Crystal, Space group, Case, Theory, Result
BiRhBr6, -, "neutral Bi vacancy defect in a sheet, 32-atom supercell", r²SCAN+D3(BJ), electron affinity χ 6.63 eV
NaCaP, F-43m, "(110)-oriented surface, d_slab = 19.0 Å", GGA-PBEsol, electron affinity χ 2.47 eV
Ba2Au6SiGe, P4mm, -, SOGGA, formation energy -0.53 eV atom⁻¹
Au3Cu, R-3m, "(11-20)-oriented surface, d_slab = 8.5 Å", GGA-PBEsol, density of states N(E) averaged over approximately E_F ± 0.2 eV 0.339 states/eV per atom